Simulation summary

Si/Ce co-substituted HfO2 (monoclinic, P21/c) with cation fractions of 6.25% and 6.25%, respectively, fully relaxed Hf28Si2Ce2O64 supercell, one special quasi-random structure by r2SCAN (remark: not checked against measurements) -> shortest edge length of the pseudo-cubic unit cell 5.131 angstrom, intermediate pseudocubic lattice parameter 5.135 angstrom, longest pseudocubic lattice parameter 5.376 angstrom
antipolar orthorhombic (Pbca) HfO2 with Lu on 12.5% of the cation sites and Nb on 12.5% of the cation sites, stress-free, one quasi-random Hf24Lu4Nb4O64 cell by LDA (remark: not checked against measurements) -> shortest edge length of the pseudo-cubic unit cell 4.952 angstrom, intermediate pseudocubic lattice parameter 5.010 angstrom, longest pseudocubic lattice parameter 5.178 angstrom